triclinic CsHg (#2) by HSE06 → mean density of states in a window of roughly ±0.4 eV centred on EF 0.608 states/eV per atom
CuAl2-type Fe2B, substitutional aluminum on the boron site (AlB), 1/8 substitution by optB86b-vdW → mean density of states in a window of roughly ±0.4 eV centred on EF 0.852 states/eV per atom, spin polarisation of the electronic states near the Fermi level -21.25 %, maximum spin magnetic moment on a single atom 1.999 μB
triclinic ZrTiZn4Al10 (#2) by r2SCAN → mean density of states in a window of roughly ±0.4 eV centred on EF 0.308 states/eV per atom, mixing enthalpy with respect to C2/m TiZn2Al5 and C2/m ZrZn2Al5 6.954 meV per atom
tetragonal CaCoNiGe2 (#119), neutral native germanium interstitial (Ge_i), 25-atom supercell by HSE06 → mean density of states in a window of roughly ±0.4 eV centred on EF 0.281 states/eV per atom, spin polarisation of the electronic states near the Fermi level 12.72 %, cell spin magnetic moment 7.189 μB, maximum spin magnetic moment on a single atom 1.660 μB
monoclinic La4As3Se (#13), neutral arsenic-on-selenium antisite (AsSe), 32-atom supercell by WC → mean density of states in a window of roughly ±0.4 eV centred on EF 0.254 states/eV per atom
tetragonal Zr2TiSi2 (#127), substitutional vanadium on the titanium site, 1/6 substitution by HSE06 → mean density of states in a window of roughly ±0.4 eV centred on EF 0.610 states/eV per atom
rhombohedral Ba2RhCu2 (#166) by HSE12 → mean density of states in a window of roughly ±0.4 eV centred on EF 0.515 states/eV per atom
W3Al (Pm-3n), Zn substituting for Al, 1 in 8 by BEEF-vdW → mean density of states in a window of roughly ±0.4 eV centred on EF 0.377 states/eV per atom